Li4RhH4 (#87) by PBE -> E_form -0.41 eV atom⁻¹
YScInN3 (#107) by SevenNet-0 (machine-learned potential) -> E_form -1.12 eV atom⁻¹
CoC2N2S2 (#12), freestanding sheet, 1 layer by rev-vdW-DF2 -> E_form 0.15 eV atom⁻¹
K2PbPCl (#65) by r²SCAN -> E_form -0.79 eV atom⁻¹